Simulation summary

Within rev-vdW-DF2, BuOH adsorbed on bare Ru(0001) (coverage 0.99 per nm², intact) is found to have a shortest bond from adsorbate O to surface Ru of 2.25 angstrom.